First-principles data

## BAl2N3 (Cc), -1% biaxial strain in the (100) plane
PBE0-1/3 results
theoretical energy band gap: 5.6 eV